When the (100) facet of Ca2Pb (dicalcium plumbide) [Pnma, #62] (thickness t = 14.7 Å) is calculated with r²SCAN, the E_vac − E_VBM is 2.8 eV.